First-principles data

Calculations on C7Ta4V3 (R-3m) with HSE12s yield a density of electronic states g(E) within roughly 0.4 eV on either side of the Fermi level of 0.341 states/eV per atom.
Calculations on a neutral In-site vacancy (V_In) in AuInMg (P-62m) (supercell size: 27 atoms, reference: pure elements) with r2SCAN meta-GGA yield a ΔEf of 0.92 eV.
With HSE06 hybrid DFT, we obtain for a Se-for-S substitution (Se_S) (site 1 of 3) in germanium(IV) sulfide (Fdd2) (1-in-24 replacement) a calculated widest gap in the density of states around EF of 3.409 eV and a calculated HOMO-LUMO energy gap ΔEHL of 3.409 eV. When undoped GeS2 (phase not stated) is measured, the band gap is 3.4 eV.
Calculations on a neutral Ba-site vacancy (V_Ba) (9-fold site) in Ba3O7Ru2 (I4/mmm) (24 atoms/cell) with GGA-PBEsol yield a density of electronic states g(E) within roughly 0.4 eV on either side of the Fermi level of 0.553 states/eV per atom, a spin polarization around the Fermi energy of 11.85 % and a largest local spin magnetic moment μ_spin of 1.122 Bohr magnetons.